First-principles data

Calculations on PdUS2 (space group P21/c) with r2SCAN (remark: without LO-TO splitting) yield a top optical phonon of 313 cm⁻¹.